{"formula": "GaAs", "case": "Sb incorporated on the Ga sublattice, net charge +2 e", "xc": "hybrid DFT (HSE06)", "remark": "from a small supercell, whose images affect the defect strongly", "isotropic on-site force constant of Sb [eV/Å²]": 12.2}
{"formula": "bromellite (BeO)", "case": "Sb incorporated on the Be sublattice, net charge +1 e", "xc": "hybrid DFT (HSE06)", "minimum principal value of the onsite force-constant tensor Φii of the antimony atom [eV/Å²]": 24.0, "on-site force constant of Sb along the intermediate principal axis [eV/Å²]": 25.8, "Sb self-force constant along the stiffest principal axis [eV/Å²]": 25.8}